Computed values

crystal & symmetry & system & method & theoretical band-gap energy [eV] & observed \\
\hline
AlScIn$_2$O$_6$ & No. 187 & - & HSE06 & 3.9 & - \\
ordered Ge$_{0.5}$Si$_{0.5}$O$_2$ & No. 14 & - & PW91 & 3.1 & - \\
hexagonal Rb3Sb & P63/mmc & -1.2% biaxial strain in the (0001) plane & PBE0@PBE & 1.3 & Rb3Sb (cubic, Li3Bi type, Fm-3m): band gap = 1.0 eV (p-type) \\
Mo$_3$WS$_4$Te$_4$ & No. 6 & +1.5% biaxial strain in the (001) plane & HSE06@PBE & 1.0 & - \\